| Compound | Space group | Case | Functional | Remark | Result |
|---|---|---|---|---|---|
| monoclinic hafnium(IV) oxide | P21/c | defect pair of an O monovacancy and an Al-for-Hf substitution (V_O–Al_Hf), O site surrounded by 4 Hf atoms averaging 2.20 Å away, m_tot(q = 0) = 1 μB, m_tot(q = -1) = 0 μB, q = 0 not in its ground-state configuration | DD-r²SCAN | such barriers missed their lab check, and real ones can be far lower | classical thermal barrier for electron capture from the 1D configuration-coordinate model, starting charge state 0 0.22 eV; Marcus barrier height for electron trapping at the defect with charge 0 0.19 eV |
| wurtzite GaN | P63mc | Li on Ga's site next to O on N's site, net spin 1 μB at charge 0 and 0 μB at charge -1 | r²SCAN | such barriers missed their lab check, and real ones can be far lower | classical thermal barrier for electron capture from the 1D configuration-coordinate model, starting charge state 0 0.71 eV |